Ag single atom on freestanding graphene with a V6 hole (one C6 ring removed) edged by 6 substitutional O atoms, at the transition state for passing through / r2SCAN+rVV10 (remark: the spin state depends on the k-mesh) / Hirshfeld moment of Ag: 0.40 μB / net spin moment: 0.72 μB